Computed values

crystal, space group, functional, result
MnGa2Br2Cl6, "C2/m, #12", r2SCAN+U+rVV10, ⟨q_Bader⟩(Mn) 1.46 e; ⟨q_Bader⟩(Ga) 1.57 e; ⟨q_Bader⟩(Br) -0.47 e; ⟨q_Bader⟩(Cl) -0.61 e
PbC2O4·2H2O, "Pnma, #62", r2SCAN+rVV10 shifted to the HSE06 gap, long-wavelength refractive index 1.75; ε∞ 3.05; n(589 nm) 1.78; Δn (long-wavelength limit) 0.024; birefringence at a wavelength of 589 nm 0.029; constringence 35
Nd2GeCl2, P-3m1, r2SCAN+rVV10, hole effective mass mh* in the (001) plane 0.71 m0; mh* along c 10 m0
Pd6TeSe, Amm2, r2SCAN, mean interband ε″ (800–2500 nm) 37